Computed values

According to r²SCAN, AlAuLa (space group Imm2) (wavelength: 633, thickness: 10) has a least plasma energy over polarisations of 2.67 eV, a reflectance at 633 nm of 51 %, a plasmonic quality −ε1/ε2 at 633 nm of 0.00, a lightness L* of 77, a redness a* of -1 and a yellowness b* of -1.

At the r²SCAN+rVV10 level, Co$_2$Ta$_3$B$_3$Te (space group C2/m) (wavelength: 633, thickness: 10) shows a least plasma energy over polarisations of 0.71 eV, a ratio of the second-greatest to the greatest of the three principal plasma energies of 0.61, a reflectance at 633 nm of 51 %, a plasmonic quality −ε1/ε2 at 633 nm of 0.00, a lightness L* of 77 and a redness a* of -1.